| crystal | symmetry | method | volume per atom [Å³/atom] |
|---|---|---|---|
| C7H7ClO2S | P21/c | r2SCAN+rVV10 | 11 |
| La2MgPd3P4 | P-4m2 | r²SCAN | 19 |
| BaCrN3 | P21/m | r²SCAN | 15 |
| tetragonal intermetallic Ba$_{4}$Ag | I4/m | r²SCAN | 52 |
| hexagonal scandium tin phosphide (Sc$_{5}$Sn$_{3}$P) | P6$_{3}$/mcm | r²SCAN | 22 |
| MnFeP4O12 | C2/c | r2SCAN+U | 12 |
| tetragonal KIBr | I4/mmm | r2SCAN+rVV10 | 39 |
| orthorhombic cesium bromide (CsBr$_{3}$) | Pnma | r2SCAN+rVV10 | 38 |